Calculated properties

Compound  Space group  Case  Method  Remark  Result  measured
Rh2LiAs  Fm-3m, No. 225  at 3 GPa  DFT (r2SCAN)  -  electronic density of states near the Fermi level (within about 0.2 eV) 0.525 states/eV per atom; ⟨vF⟩ 3.021 10⁵ m/s  -
C54 titanium disilicide  -  -  DFT (LDA)  -  electronic density of states near the Fermi level (within about 0.2 eV) 0.366 states/eV per atom  -
PdMoTe4  P-3m1  at 1.5 GPa  rev-vdW-DF2  -  electronic density of states near the Fermi level (within about 0.2 eV) 0.628 states/eV per atom  -
Pd  Fm-3m  -  DFT-PBEsol  -  electronic density of states near the Fermi level (within about 0.2 eV) 2.136 states/eV per atom; ⟨vF⟩ 2.967 10⁵ m/s; GH 51.42 GPa; Hill-averaged Young's modulus 142.4 GPa; elastic tensor component C11 245.6 GPa; elastic tensor component C12 186.8 GPa  shear modulus = 44.1 GPa (polycrystal, 293 K), Young's modulus = 121 GPa (isotropic mean value), C11 = 222.13 GPa (single crystal, 293 K, ultrasonic), C12 = 176.04 GPa (fcc, single crystal, 300 K, adiabatic)
PdPtGeSi  Pm, No. 6  under biaxial strain of +3% in the (010) plane, other dimensions fixed  DFT-PBEsol  -  electronic density of states near the Fermi level (within about 0.2 eV) 0.275 states/eV per atom; strain energy per atom 28.56 meV atom⁻¹; direction-averaged in-plane stress σip (positive for tension) 8.977 GPa  -
Nb4AsP3  C2, No. 5  -  DFT-PBEsol  doubtful  electronic density of states near the Fermi level (within about 0.2 eV) 0.120 states/eV per atom  -
MoWN2  P6_3/mmc, No. 194  -0.75% uniaxial deformation along [0001]  DFT (r2SCAN)  -  electronic density of states near the Fermi level (within about 0.2 eV) 0.329 states/eV per atom  -
Ti2SSe2Te  P3m1, No. 156  (0001) biaxial strain, ε = -3%  rev-vdW-DF2  -  electronic density of states near the Fermi level (within about 0.2 eV) 0.642 states/eV per atom; strain energy per atom 16.55 meV atom⁻¹; direction-averaged in-plane stress σip (positive for tension) -4.031 GPa  -
Al2Sn  Immm, No. 71  (010) biaxial strain, ε = -0.8%  DFT-PBE  -  electronic density of states near the Fermi level (within about 0.2 eV) 0.448 states/eV per atom; ⟨vF⟩ 13.93 10⁵ m/s; direction-averaged in-plane stress σip (positive for tension) -1.010 GPa  -
HgNdMgK  F-43m, No. 216  -  DFT-PBE  doubtful: the cells may be in different spin or electronic states, so their differences needn't come from the stated change  electronic density of states near the Fermi level (within about 0.2 eV) 4.973 states/eV per atom; ⟨vF⟩ 0.678 10⁵ m/s; DOS spin polarization near EF 80.49 %; maximum local spin moment 3.565 μB  -
Au4C3  R-3m, No. 166  -  DFT (LDA)  -  electronic density of states near the Fermi level (within about 0.2 eV) 0.420 states/eV per atom  -
copper(II) sulfide  Fm-3m, No. 225  constrained to the CuSe lattice  rSCAN  -  electronic density of states near the Fermi level (within about 0.2 eV) 0.636 states/eV per atom; ⟨vF⟩ 6.585 10⁵ m/s  -
GeSiCSn  Pmm2, No. 25  at 4 GPa  DFT (LDA)  -  electronic density of states near the Fermi level (within about 0.2 eV) 0.271 states/eV per atom; ⟨vF⟩ 8.331 10⁵ m/s  -
chromium disulfide  P-3m1, No. 164  +2.4% uniaxial deformation along [1-100]  SCAN  -  electronic density of states near the Fermi level (within about 0.2 eV) 0.490 states/eV per atom; ⟨vF⟩ 4.127 10⁵ m/s; DOS spin polarization near EF 65.47 %; maximum local spin moment 2.659 μB  -
MoZrSe3Te  P3m1, No. 156  (0001) biaxial strain, ε = -2.4%  DFT (r2SCAN)  -  electronic density of states near the Fermi level (within about 0.2 eV) 0.440 states/eV per atom  -
In4P2BiSb  Cm, No. 8  -  DFT (r2SCAN)  -  electronic density of states near the Fermi level (within about 0.2 eV) 0.051 states/eV per atom  -
NiFeB  Fmmm, No. 69  (010) biaxial strain, ε = -3%  SCAN  -  electronic density of states near the Fermi level (within about 0.2 eV) 0.559 states/eV per atom; DOS spin polarization near EF -46.68 %; maximum local spin moment 2.312 μB  -
Be2NaGe2  P4/nmm, No. 129  -  DFT (r2SCAN)  doubtful  electronic density of states near the Fermi level (within about 0.2 eV) 0.237 states/eV per atom  -
AlMn3  I4/mmm, No. 139  -  DFT-PBE  -  electronic density of states near the Fermi level (within about 0.2 eV) 0.948 states/eV per atom; ⟨vF⟩ 2.591 10⁵ m/s; DOS spin polarization near EF -48.80 %; maximum local spin moment 2.473 μB  -
AuLuGe  P6_3mc, No. 186  +0.5% uniaxial deformation along [0001]  optB88-vdW  doubtful  electronic density of states near the Fermi level (within about 0.2 eV) 0.151 states/eV per atom  -
IrLi  P-6m2, No. 187  -  DFT-PBEsol  -  electronic density of states near the Fermi level (within about 0.2 eV) 0.623 states/eV per atom; direction-averaged Drude plasma frequency 6.968 eV; in-plane Drude plasma frequency 8.526 eV; unscreened plasma frequency along c 0.504 eV; orientationally averaged ρλ figure of merit 8.014 10⁻¹⁶ Ω m²; basal-plane ρλ 5.359 10⁻¹⁶ Ω m²  -
C54 titanium digermanide  -  -  DFT-PBE  -  electronic density of states near the Fermi level (within about 0.2 eV) 0.357 states/eV per atom  -
zinc-blende tantalum carbide  -  at 3 GPa  PW91  -  electronic density of states near the Fermi level (within about 0.2 eV) 0.355 states/eV per atom; ⟨vF⟩ 7.004 10⁵ m/s  -
MoTi3Si3Ge  Pm, No. 6  -2% uniaxial deformation along [100]  DFT (LDA)  -  electronic density of states near the Fermi level (within about 0.2 eV) 0.588 states/eV per atom  -